Q: What does DFT (r2SCAN) give for Pd at the Σ7 (0001) twist grain boundary in hcp Ru (one solute atom per 1.33 nm²) (remark: only its sign was checked against measurements)?
A: The Rice-Wang change in cleavage work per impurity atom (negative when embrittling), impurity at its minimum-energy site on either cleaved surface is -0.41 eV and the change in ideal work of separation per area, solute in its most stable free-surface site on either side is -0.05 J m⁻².

Task: estimate the DFT-PBEsol result for Ti-segregated Cu(111)/Mo(110) coincidence interface (one solute per 1.11 nm² of interface, lattice-matched at 10:8 surface cells with a 5.3° twist, mismatch strain of 0.3% and -1.7% taken up by Mo) (remark: the same calculation in r2SCAN missed its lab check; an idealized interface, with no sites tried inside the Mo; the conductor would break within itself first).
Answer: free-surface minus interface segregation energy per solute atom (Rice-Wang, negative = embrittling), with the solute on the Mo fracture surface 0.71 eV